DFT results

When YScIn2N4 (C2) is calculated with RPBE (remark: doubtful: it includes the strain energy of another functional's geometry), the total energy minus that of the Pmm2 configuration in which 46% of pairs are unlike is 7.966 meV/atom.

We ran PBE on monoclinic HfZrMo2N4 (Cm) (remark: doubtful: it includes the strain energy of another functional's geometry) and found that its total energy minus that of the Pmm2 configuration in which 46% of pairs are unlike is -181.5 meV/atom.

We ran SevenNet-0 (machine-learned potential) on orthorhombic YScAl2N4 (Pmm2) (Pmm2 ordered phase, 62% dissimilar pairs) and found that its total energy minus that of the Pmm2 configuration in which 46% of pairs are unlike is 68.51 meV/atom.